Simulation summary

Formula & Space group & Case & Method & Semi-local DFT ionization potential (IP) [eV] & χ (semilocal DFT) [eV] & measured \\
\hline
V$_2$O$_5$ (vanadia) & C2/m, No. 12 & (001) face & r2SCAN+rVV10 & 9.81 & 9.08 & V2O5 (Pmmn): electron affinity 6.46 eV \\
InNHCl & Pmn2$_1$, No. 31 & (010) face & r2SCAN+rVV10 & 6.93 & 4.59 & - \\